First-principles data

LAK on r²SCAN geometries run on amorphous InGaZnO4 of low density (5.24 g/cm³), Zn atom (bonded to 4 O; 3.43 Å from the defect) at an O vacancy holding two H (charge 0; as two H on metals; the missing O was bonded to 2 Ga and 1 Zn; nearest metals Ga at 1.7 Å, Ga at 1.9 Å, Zn at 3.4 Å, In at 3.9 Å and Ga at 4.1 Å) (remark: such values missed their lab check; a learned potential made the glass) finished: quadrupole coupling C_Q of ⁶⁷Zn = 28.8 MHz
r²SCAN run on amorphous mixed oxide of indium, gallium and zinc in the atomic proportions 2:1:1, Zn atom (bonded to 5 O; to 4 O without the defect; 3.22 Å from the defect) at an O vacancy (charge 0; the missing O was bonded to 3 In and 1 Ga; nearest metals In at 1.5 Å, In at 1.9 Å, Ga at 2.4 Å, In at 2.8 Å and Zn at 3.2 Å) (remark: such values missed their lab check; a learned potential made the glass; includes a lasting rearrangement of the glass) finished: quadrupole coupling C_Q of ⁶⁷Zn = 18.4 MHz, field-gradient asymmetry η = 0.70
r²SCAN run on gallium zinc oxide (amorphous, 1 Ga per 5 Zn), Zn atom (bonded to 3 O; to 4 O without the defect; 2.14 Å from the defect) at an O vacancy holding two H (charge +2; as one H on metal and a hydroxyl; the missing O was bonded to 4 Zn; nearest metals Zn at 2.1 Å, Zn at 2.2 Å, Zn at 2.3 Å, Zn at 2.8 Å and Zn at 3.7 Å) (remark: such values missed their lab check; a learned potential made the glass) finished: quadrupole coupling C_Q of ⁶⁷Zn = 50.7 MHz, field-gradient asymmetry η = 0.22
LAK on r²SCAN geometries run on amorphous mixed oxide of indium, gallium and zinc in the atomic proportions 2:1:3, Zn atom (bonded to 4 O at 1.93 to 2.05 Å), defect-free, quenched sample 2 (remark: such values missed their lab check; a learned potential made the glass) finished: quadrupole coupling C_Q of ⁶⁷Zn = 9.5 MHz
HSE06 on r²SCAN geometries run on amorphous mixed oxide of indium, gallium and zinc in the atomic proportions 1:1:2, Zn atom (bonded to 4 O at 1.91 to 1.99 Å), defect-free, quenched sample 1 (remark: such values missed their lab check; a learned potential made the glass) finished: quadrupole coupling C_Q of ⁶⁷Zn = 23.5 MHz
r²SCAN with semicore states run on amorphous mixed oxide of indium, gallium and zinc in the atomic proportions 5:1:6, Zn atom (bonded to 4 O at 1.93 to 2.03 Å), defect-free, quenched sample 1 (remark: such values missed their lab check; a learned potential made the glass) finished: quadrupole coupling C_Q of ⁶⁷Zn = -14.1 MHz
r²SCAN run on indium zinc oxide (amorphous, 1 In per 2 Zn), Zn atom (bonded to 4 O; 2.61 Å from the defect) at interstitial H (charge +1; as a hydroxyl; nearest metals Zn at 2.4 Å, Zn at 2.6 Å, Zn at 2.6 Å, Zn at 2.6 Å and Zn at 2.7 Å) (remark: such values missed their lab check; a learned potential made the glass; the structure isn't a minimum in HSE06) finished: quadrupole coupling C_Q of ⁶⁷Zn = 31.2 MHz, field-gradient asymmetry η = 0.44
LAK on r²SCAN geometries run on amorphous mixed oxide of indium, gallium and zinc in the atomic proportions 5:1:3, Zn atom (bonded to 4 O; to 5 O without the defect; 2.54 Å from the defect) at an O vacancy holding one H (charge +1; as H on metal; the missing O was bonded to 2 In, 1 Ga and 1 Zn; nearest metals Ga at 2.0 Å, In at 2.3 Å, In at 2.5 Å, Zn at 2.5 Å and In at 3.4 Å) (remark: such values missed their lab check; a learned potential made the glass) finished: quadrupole coupling C_Q of ⁶⁷Zn = 40.8 MHz
r²SCAN run on amorphous mixed oxide of indium, gallium and zinc in the atomic proportions 1:3:6, Zn atom (bonded to 4 O; 3.48 Å from the defect) at an O vacancy (charge +2; the missing O was bonded to 2 Ga and 1 Zn; nearest metals Ga at 1.8 Å, Zn at 2.0 Å, Ga at 2.7 Å, Zn at 3.0 Å and Zn at 3.5 Å) (remark: such values missed their lab check; a learned potential made the glass; includes a lasting rearrangement of the glass; the sign means little, as η is near 1) finished: quadrupole coupling C_Q of ⁶⁷Zn = 21.2 MHz, field-gradient asymmetry η = 0.90
HSE06 on r²SCAN geometries run on amorphous In-Ga-Zn oxide (In:Ga:Zn = 2:3:1), Zn atom (bonded to 4 O at 1.94 to 2.05 Å), defect-free, quenched sample 1 (remark: such values missed their lab check; a learned potential made the glass) finished: quadrupole coupling C_Q of ⁶⁷Zn = 30.6 MHz
LAK on r²SCAN geometries run on amorphous In-Zn oxide (In:Zn = 1:3), Zn atom (bonded to 5 O at 1.99 to 2.16 Å), defect-free, quenched sample 4 (remark: such values missed their lab check; a learned potential made the glass; the sign means little, as η is near 1) finished: quadrupole coupling C_Q of ⁶⁷Zn = 15.7 MHz
r²SCAN run on amorphous mixed oxide of indium, gallium and zinc in the atomic proportions 1:1:4, Zn atom (bonded to 4 O; 3.40 Å from the defect) at an O vacancy holding one H (charge +1; as H on metal; the missing O was bonded to 1 In, 1 Ga and 2 Zn; nearest metals Ga at 1.9 Å, Zn at 2.0 Å, In at 2.5 Å, Zn at 2.6 Å and Zn at 3.3 Å) (remark: such values missed their lab check; a learned potential made the glass) finished: quadrupole coupling C_Q of ⁶⁷Zn = 18.4 MHz, field-gradient asymmetry η = 0.25